Compound, Symmetry, experimental value, Theory, Result
BN, P63/mmc, "formation enthalpy -254.4 kJ/mol (hexagonal, 298 K)", r2SCAN+rVV10, formation energy -1.40 eV per atom
corundum-type Ta2Mg4O9, -, -, r2SCAN, density 6.20 g/cm³; energy above competing phases -24 meV/atom; cohesive energy 6.32 eV/atom